DFT results

alpha-quartz O$_2$Si, complex of Sn incorporated on the Si sublattice and P incorporated on the Si sublattice (SnSi–PSi), net magnetization 1 μB (q = 0), 0 μB (q = -1), metastable geometry for q = -1
functional: HSE06
remark: such values missed their lab check
relaxation energy (charge 0, from the geometry of charge -1): 1.52 eV
Huang Rhys factor (charge 0, from the geometry of charge -1): 57
effective phonon energy (charge 0, along the 0/-1 configuration coordinate): 22 meV
relaxation energy (charge -1, from the geometry of charge 0): 1.57 eV
Huang Rhys factor (charge -1, from the geometry of charge 0): 57
effective phonon energy (charge -1, along the 0/-1 configuration coordinate): 23 meV

wurtzite AlN (P6$_3$mc, hexagonal), complex of an Al vacancy and Ga incorporated on the Al sublattice (VAl–GaAl), spin-polarized, total moment 2 μB at charge state +1 and 3 μB at charge state 0
functional: HISS
remark: may be a broken-symmetry spin state; such values missed their lab check
relaxation energy (charge +1, from the geometry of charge 0): 0.77 eV
Huang Rhys factor (charge +1, from the geometry of charge 0): 11
effective phonon energy (charge +1, along the +1/0 configuration coordinate): 63 meV
relaxation energy (charge 0, from the geometry of charge +1): 0.58 eV
Huang Rhys factor (charge 0, from the geometry of charge +1): 8.0
effective phonon energy (charge 0, along the +1/0 configuration coordinate): 62 meV